With AM05, we obtain for Sn₂Ir₃Ti₃Li₃Si in Imm2, No. 44 (remark: doubtful) a mean electron effective mass of 0.89 m_e. Calculations on Zn₃CaO₄ in R3m, No. 160 with PBEsol yield a mean electron effective mass of 0.21 m_e. Calculations on ordered Mg₀.₅Hg₀.₅Te in Pmn2₁, No. 31 with r2SCAN yield a mean electron effective mass of 0.11 m_e. With r2SCAN, we obtain for PdKRbCl₄ in Pmmm, No. 47 a mean electron effective mass of 1.18 m_e. With PBEsol, we obtain for Ca₃BPO₃ in P6₃/mmc, No. 194 a mean electron effective mass of 0.31 m_e. Calculations on Cd3SbBr3 in Pm with PBEsol yield a mean electron effective mass of 0.14 m_e. With r2SCAN+rVV10, we obtain for MgGeSbAsO₈ in Cm, No. 8 a mean electron effective mass of 0.36 m_e. With HLE17, we obtain for Zn₂MgP₂ in P3̄m1, No. 164 a mean electron effective mass of 0.24 m_e. With PBEsol, we obtain for Ca₂BaSb₂ in P3̄m1, No. 164 a mean electron effective mass of 0.49 m_e. With OFR2, we obtain for Bi4O4TeS in Cmmm a mean electron effective mass of 0.16 m_e. Calculations on MgLu2SiO6 in R-3 with r2SCAN+D3(BJ)-ATM yield a mean electron effective mass of 0.43 m_e. With r2SCAN, we obtain for Bi₂Mg₃CaN₆ in P1, No. 1 a mean electron effective mass of 0.22 m_e. Calculations on InGa3Al4As8 in R3m with r2SCAN yield a mean electron effective mass of 0.09 m_e. With WC, we obtain for GaAlNaLiS₄ in I4̄, No. 82 a mean electron effective mass of 0.35 m_e. Calculations on Be₃MgS₂Te₂ in Amm2, No. 38 with PBEsol (remark: doubtful) yield a mean electron effective mass of 0.37 m_e. Calculations on PoGa₂S₄ in I4/m, No. 87 with PBEsol yield a mean electron effective mass of 0.31 m_e. With HSE06, we obtain for In4AlPSb4 in I-4m2 a mean electron effective mass of 0.04 m_e. Calculations on Ag₂PbSiS₃Se in P1, No. 1 with rev-vdW-DF2 yield a mean electron effective mass of 0.50 m_e. Calculations on Ag₂NaLiI₄ in I4̄2m, No. 121 with optB88-vdW yield a mean electron effective mass of 0.26 m_e. With TASK, we obtain for PbCaTeBr₂ in P2/m, No. 10 a mean electron effective mass of 0.43 m_e. With PBEsol, we obtain for GaOsNbCa in F4̄3m, No. 216 a mean electron effective mass of 0.15 m_e. Calculations on Mg4Te2SSe in Pmm2 with LAK yield a mean electron effective mass of 0.28 m_e. With HSE06, we obtain for Sr₅N₂S₂ in C2/m, No. 12 a mean electron effective mass of 0.31 m_e. Calculations on PdBe₂O₄ in Cmmm, No. 65 with r2SCAN+D3(BJ) yield a mean electron effective mass of 0.65 m_e.